compound  system  theory  remark  reaction energy (from the separated reactants to the adsorbed products) [eV]
hydroxylated (-111) surface of monoclinic HfO2 with terminal and bridging OH coverages of 2.3 and 2.3 nm⁻², respectively  reaction O-H* + RuO4 → O-RuO3(OH)*, surface cell area 1.31 nm²  r2SCAN+rVV10  not checked against measurements; other bonds change too; the reference surface relaxed to a lower form; the surface rearranged as it relaxed  -1.07